formula & case & method & remark & result \\
\hline
SiOCH, modeled as methylated amorphous SiO$_{2}$ with 2.8 Si-CH$_{3}$ and 1.4 OH per nm² & reaction O-[C3H9Si]* + MoCl5 → O-MoCl4* + [C3H9Si]Cl at a full inhibitor layer of (dimethylamino)trimethylsilane (bound by SiMe3(NMe2) + H* → SiC3H9* + C2H7N; 0.7 per nm²), 1.45 nm² supercell, gas pressure 10 Pa & transition-state theory on rev-vdW-DF2//r²SCAN+rVV10 & not checked against measurements; one patch of a glass that a learned potential made; the slab may have a lower form; with estimated vibrations & Arrhenius activation energy at 400 °C, relative to the adsorbed state 1.77 eV; log10 of the surface reaction rate constant relative to the adsorbed state, k in s⁻¹, T = 400 °C -1.5; log10(k_−1/s⁻¹) for the reverse step at 400 °C -1.3; log10 of the reaction probability at 400 °C -15.6 \\
a-Al$_{2}$O$_{3}$ slab with 7.2 surface OH per nm² & reaction Mo(cht)(CO)3 → Mo(cht)(CO)2* + CO (Mo(cht)(CO)3 = tricarbonyl(cycloheptatriene)molybdenum) at a full inhibitor layer of (dimethylamino)trimethylsilane (bound by SiMe3(NMe2) + H* → SiC3H9* + C2H7N; 2.7 per nm²), 1.11 nm² supercell, gas pressure 10 Pa & transition-state theory on rev-vdW-DF2//r²SCAN+rVV10 & not checked against measurements; a spectator ligand has slipped on or left its metal; one patch of a glass that a learned potential made; the slab has a lower form; with estimated vibrations & Arrhenius activation energy at 250 °C, relative to the adsorbed state 2.52 eV; log10 of the surface reaction rate constant relative to the adsorbed state, k in s⁻¹, T = 250 °C -12.4; log10(k_−1/s⁻¹) for the reverse step at 250 °C 8.0; log10 of the reaction probability at 250 °C -24.6 \\